First-principles data

- Al2In4P3As3 (P3m1), neutral point defect As_In (site 4 of 4), 48-site supercell: r²SCAN average outward breathing displacement of the defect's nearest neighbours 0.010 Å, largest atomic shift in the host crystal 0.076 Å
- Ba6Sr2Pd (Fm-3m): PBEsol (remark: without LO-TO splitting) highest-frequency Γ mode without LO–TO splitting 104 cm^-1
- Sr6RhPt (P-31c), neutral Pt interstitial, 32-atom cell: r²SCAN largest atomic shift in the host crystal 0.100 Å
- potassium iodate (R3), point defect S_O (site 2 of 4), 1 of 24 replaced: r²SCAN a-axis lattice constant 12.77 Å, c lattice constant 7.976 Å, mean distance between the dopant and the closest atom 2.296 Å, relative change in volume per atom 4.167 %
- Na2MoCl5F (Cm): r²SCAN mean atomic volume 22.7 Å³/atom
- W4NbCN4 (P3m1), point defect As_N (site 2 of 4), 1 of 16 replaced: LDA density of states within about 0.4 eV of the Fermi energy 0.308 states/eV per atom
- Al10CuNiMo4 (Pmmm): HISS density of states within about 0.4 eV of the Fermi energy 0.207 states/eV per atom
- Ga2In2BAs5 (R3m), (11-20) face, 4.0 Å thick film: HSE06 electron affinity 3.49 eV
- InBiS (C2/m), sheet, 3 layers: PET-OMat-S+D3(BJ) (machine-learned potential) cleavage energy 0.41 J/m^2
- MgNi2Si2 (I4/mmm), (100) surface, 11.4 Å film: r²SCAN computed Eg 0.00 eV
- Ni2Pd3Co2 (R3m), (11-20) face, 6.5 Å thick film: SOGGA total magnetic moment per atom 0.90 μB per atom
- Al3Ga8 (C2/m), (100) face, 12.8 Å thick film: TM (remark: doubtful: it includes the strain energy of another functional's geometry) surface energy per unit area 0.96 J/m^2
- BiPdGd, (110) thin film, roughly 12 Å in thickness, outermost Gd sites occupied by La: r²SCAN computed Eg 0.00 eV
- KTaO3 (C2/c), neutral Ta vacancy (6-fold site), 40-atom cell: r²SCAN net magnetic moment of the simulation cell (spin only) 1 μB, largest single-site spin moment (m_max) 0.194 μB
- Th2S2SeH2, Bi substituting for Se in a sheet, 1 in 4: optB86b-vdW net magnetic moment of the simulation cell (spin only) 1 μB, largest single-site spin moment (m_max) 0.281 μB
- CuInSiTe4 (I-4), Mn substituting for Cu, 1 in 5: HSE06 computed widest DOS gap near the Fermi level EF 1.439 eV, net magnetic moment of the simulation cell (spin only) 4 μB, largest single-site spin moment (m_max) 4.398 μB
- Au5Ta (P4/mmm): PET-OMAD-S (machine-learned potential) formation enthalpy -0.07 eV/atom
- Bi2ZnK4 (C2221), point defect Te_Bi, 1 of 8 replaced: PET-MAD-S 1.6 (machine-learned potential) substitutional energy -1.27 eV
- NbSn3S8 (C2/m), sheet, 1 layer: optB88-vdW cleavage energy 0.39 J/m^2
- In3Pd4Mg2 (P-3m1), (11-20) face, 6.8 Å thick film: r²SCAN mean NN distance 2.701 Å, film thickness t from the outermost nuclear positions 5.259 Å, minimum interatomic distance 2.614 Å
- ZnTa8, (110) thin film, roughly 14 Å in thickness, outermost Ta sites occupied by Nb: r²SCAN density of states within about 0.2 eV of the Fermi energy 0.900 states/eV per atom
- UB2 (P6/mmm), neutral O interstitial, 36-atom cell: HSE06 density of states within about 0.4 eV of the Fermi energy 0.584 states/eV per atom
- ordered In0.25Ga0.25Al0.5N (Amm2), neutral point defect Vac_Ga, 32-site supercell: PBEsol net magnetic moment of the simulation cell (spin only) 2.999 μB, largest single-site spin moment (m_max) 0.535 μB
- AlIn2Zr (I4/mmm), (100) face, 4.1 Å thick film: SCAN+rVV10 computed Eg 0.00 eV
- ordered In0.625Ga0.375Te0.25Se0.5S0.25 (Pm): HSE06+D3 mean separation ⟨d⟩ between gallium and its 4 closest neighbors 2.525 Å, mean separation ⟨d⟩ between indium and its 4 closest neighbors 2.661 Å
- Be2SnPbSb4 (I-4): PBEsol density of states within about 0.4 eV of the Fermi energy 0.139 states/eV per atom, formation energy referenced to the I-42d phases of BeSnSb2 and BePbSb2 0.816 meV atom⁻¹
- Ag4PdCa5 (P4/mmm), (110) face, 10.2 Å thick film: HSE06 computed Eg 0.00 eV
- RhTa4, (110) thin film, parent-cubic {310} orientation, with a thickness of about 10 Å: TASK work function Φ 3.57 eV
- ordered NbAs0.25P0.75 (Pm), point defect Ge_As (site 2 of 2), 1 of 4 replaced: MACE-MPA-0 (machine-learned potential) substitutional energy 0.83 eV
- Al3IrMg2 (P63/mmc), (10-10) face, 13.6 Å thick film: HSE06 (remark: doubtful: it includes the strain energy of another functional's geometry) surface energy per unit area 0.97 J/m^2
- FeSr2O3Br (P4/nmm), freestanding sheet, 1 ML: rev-vdW-DF2 work function Φ 5.13 eV
- InCu2IrSc4 (R-3m), (11-20) face, 7.0 Å thick film: r²SCAN density of states within about 0.2 eV of the Fermi energy 0.815 states/eV per atom